Simulation summary

| formula | symmetry | system | functional | remark | relative energy E_rel (reference: P3m1 structure) [meV atom⁻¹] |
|---|---|---|---|---|---|
| wurtzite MgS | P63mc | started as wurtzite | vdW-DF-cx | doubtful: it includes the strain energy of another functional's geometry | -6.41 |